r²SCAN+rVV10 gives the reaction O-H* + InMe2(dmp) → O-InMe(dmp)* + CH4 (first ligand exchange; dmp = 3-dimethylaminopropyl) on hydroxylated bixbyite In2O3(111), with 3.4 bridging OH per nm² (1.78 nm² cell) (remark: this method missed its lab check on barriers; a higher saddle may lie on the way) an activation energy from the adsorbed state of 0.75 eV, an apparent activation energy (TS relative to the separated reactants) of -0.71 eV, a reverse reaction barrier relative to the adsorbed product state of 1.20 eV and an overall activation energy, largest rise from any state to a later one, with desorption included of 0.75 eV. r2SCAN predicts that Hf diffusion along the Σ11 (113)[1-10] symmetric tilt grain boundary in fcc Ir (remark: this method missed its lab check) has a Q ∥ [1-10] (incl. any defect formation) of 2.90 eV, a Q ∥ [33-2] (incl. any defect formation) of 3.82 eV, an activation energy in the easiest direction minus the bulk value of -1.28 eV and a difference between grain-boundary and bulk activation energies plus segregation energy (lowest-barrier direction) of -1.58 eV. HSE06 ΔSCF on r²SCAN+rVV10 geometries gives an N atom (bonded to 2 C and Hf) of intact adsorbed Hf(NMe2)4 on clean hexagonal La2O3(0001) (coverage 0.83 per nm²) (remark: not checked against measurements; a little less sure, as it converged slowly) a shift of the nitrogen 1s binding energy from that of nitrogen bonded to 2 C and one Hf in tetrakis(dimethylamino)hafnium vapour of -1.18 eV. r²SCAN+rVV10 on r²SCAN geometries predicts that the recoil ejection of N from the surface of surface obtained by adding 1.3 N atoms per nm² to bare Ru(0001) (kick along the outward normal to the N atom, which has 3 N-Ru bonds to the surface and is outermost, 0.76 nm² cell at 0 K) (remark: the same calculation in r2SCAN missed its lab check on differences between elements' cohesive energies) has an energy to remove a neutral N atom to infinity without relaxation of 6.36 eV. r²SCAN+rVV10 gives the short-circuited Ru(0001)/Pca2_1-HfO2(111)/Ru(0001) heterostructure (10 cation planes thick, hcp Ru strained to fit the film, abrupt single-domain model, polarization counted from cubic fluorite, planes counted from the interface that the polarization points away from) (remark: not checked against measurements) an average cation Bader charge in cation layer 7 of 2.66 e, an average cation Bader charge in cation layer 8 of 2.66 e, an average cation Bader charge in cation layer 9 of 2.66 e and an average cation Bader charge in cation layer 10 of 2.52 e. HSE06 gives monoclinic (P21/c) Hf0.5Zr0.5O2 with Eu on 12.5% of the cation sites and compensating vacancies on 3.12% of the O sites (stress-free, one quasi-random Hf14Zr14Eu4O62 cell) (remark: not checked against measurements) a mean optical dielectric constant of 4.29. r2SCAN predicts that the recoil ejection of Cl from the surface of surface obtained by adding 14.5 Cl atoms per nm² to bare Al(111) (kick along the outward normal to the Cl atom, which has 1 Cl-Al bond to the surface and is outermost, 0.83 nm² cell at 0 K) (remark: this method missed its lab check on differences between elements' cohesive energies) has an energy to remove a neutral Cl atom to infinity without relaxation of 5.01 eV. rev-vdW-DF2 gives SiCl/Rh(100) a minimum bond length from adsorbed-species silicon to surface rhodium of 2.38 Å and an intra-adsorbate Si–Cl bond length of 2.06 Å. DD-r²SCAN gives the (Sr(Hf)–W(Hf)) defect complex in monoclinic HfO2 (P2_1/c, monoclinic) (in its lowest form at each charge) (remark: the supercell may bias an open shell's anisotropy; not checked against measurements) a gradient of formation energy against tensile biaxial strain, (001) plane, charge -2, p-type limit (E_F at VBM) of -262 meV/% and a strain derivative of the defect formation energy under uniaxial tension along [100], charge state -2, Fermi level at the VBM of -165 meV/%. TASK on r²SCAN+rVV10 geometries gives vanadium-doped 2H-WSe2 (P63/mmc) at a doping concentration of 2.0×10²¹ cm⁻³ (12.5% of W sites) (bulk layered crystal, periodic array of neutral dopants, at the undoped r2SCAN+rVV10 lattice, no spin-orbit coupling) (remark: not checked against measurements) a centroid of the minority-spin V d resonance in the conduction band, measured from the valence band maximum of 2.34 eV, a minority-spin V d conduction-band level bottom above the VBM of 1.60 eV, a top of the minority-spin V d level in the conduction band above the valence band edge of 2.72 eV, an occupied fraction of the V d-derived minority-spin level inside the conduction band of 0.0 % and a fraction of the minority-spin V d conduction-band state localized on V of 37 %. rev-vdW-DF2//r²SCAN+rVV10 gives the reaction H* + H* → H2(g) (recombinative desorption) at two neighbouring top atoms (In-H and In-H) on hydrogen-terminated InN(0001) surface (H on three top atoms in four, 1.30 nm² cell) (remark: r2SCAN+rVV10 missed its lab check on barriers; its electronic state is in doubt) a reverse reaction barrier relative to the adsorbed product state of 0.63 eV. r²SCAN on r²SCAN+rVV10 geometries gives an Al atom (bonded to 2 C and Cl, and to O of the surface) of intact adsorbed AlMe2Cl on SiO2(10-10) (α-quartz) hydroxylated with 7.6 vicinal silanols per nm² (coverage 0.76 per nm²) a ground-state Bader charge of Al of 2.33 e, a final-state Bader charge of Al, including the core-hole charge of 2.48 e and an adsorbate Bader electron gain in the core-hole state (overstates charge transfer) of 0.13. r2SCAN gives an In atom (bonded to 5 O; 3.93 Å from the defect) at an O vacancy with one H 4.2 Å away (charge -1; as H on metal; the missing O was bonded to 1 In and 3 Zn; the metals nearest to the vacant site are Ga at 1.5 Å, In at 1.8 Å, Zn at 2.5 Å, Zn at 2.6 Å and Zn at 3.3 Å) in amorphous oxide with a metal composition of In:Ga:Zn = 1:1:4 (remark: not checked against measurements; a learned potential made the glass; metals trap two of the electrons, and in HSE06 such forms are almost never as stable as charge +1; without the cell's charged background, about 0.2 eV higher per unit of positive charge; with the core hole its sign may differ) a ΔE_B(In 1s, initial state) with respect to the pristine-film In average of -0.11 eV and an initial-state chemical shift of the In 1s XPS binding energy from the same atom's defect-free value of -0.18 eV. r2SCAN predicts that the Ga(i) defect in NbB2 (P6/mmm, hexagonal) (remark: not checked against measurements; the ideal crystal is unstable in this method; it pushes an atom of B off its site) has a solution energy of Ga relative to bulk Ga of 8.21 eV. ωB97M-V/SMD//B3LYP-D4 predicts that the second intermediate in the aqueous cleavage of the Si-Si bond of Si(OH)-Si at a corner of a ten-atom cage cut from silicon and capped with H, as on a (111) face (a cluster model of silicon) by F⁻ with NH4⁺ (3 further explicit waters, etchant at 1 mol/L, its parts already together, associative path; at this point: with the bond broken and a new group on the center) has a Si-Si Wiberg bond order (bond to the leaving group) of 0.35, a central Si atomic charge (IAO) of 1.00 e, a leaving-silicon IAO charge of -0.19 e and a Wiberg bond order (WBO) of the new silicon–fluorine bond of 0.48. r2SCAN gives interstitial F atom in the vicinity of the a-HfO2/a-InGaZn4O7 interface (4.6 Å into the amorphous HfO2 from interface 1, bonded to 2 Hf at charge +1, bonded to 3 Hf at charge -1, Fermi level at the VBM of amorphous InGaZn4O7, against F2 molecules) (remark: one site in one model; includes a wider rearrangement of the stack; not checked against measurements) a defect formation energy in charge state 0 of -1.69 eV.